| Compound | Symmetry | Case | Theory | Maximum first-shell bond length around nickel [Å] | Mean lateral strain ε_lat [%] |
|---|---|---|---|---|---|
| La6Cu3Ni | #38 | +0.5% uniaxial strain along [010] | r²SCAN | 3.162 | -0.181 |